## okayamalite (Ca2SiB2O7), valence-band holes
HSE06 + spin-orbit coupling results
remark: The holes are so heavy that they may hop rather than move in bands, which the calculation assumes
Seebeck coefficient at 600 K (doping 1e+18 per cm³): 859 μV/K
Seebeck coefficient at 600 K (doping 1e+19 per cm³): 661 μV/K
Seebeck coefficient at 600 K (doping 1e+20 per cm³): 462 μV/K
Seebeck coefficient at 600 K (doping 1e+21 per cm³): 264 μV/K